DFT results

formula  symmetry  functional  result
H6 Os1 Th1  R-3m  r²SCAN  quadrupole coupling size (H) 0.077 MHz; highest NQR line (H) 0.065 MHz
C1 Ti1 V1  I-42d  r²SCAN  computed band gap 0.0 eV
Al1 Ni1 Y4  P2_1/m  r²SCAN  permittivity at 633 nm (ε1) -0.89; permittivity at 633 nm (ε2) 18
CoSe5  P2/m  r²SCAN  absorption of a small sphere in water (400 to 700 nm) 10 μm²/μm³; absorption of a small sphere in water (700 to 1350 nm) 3.7 μm²/μm³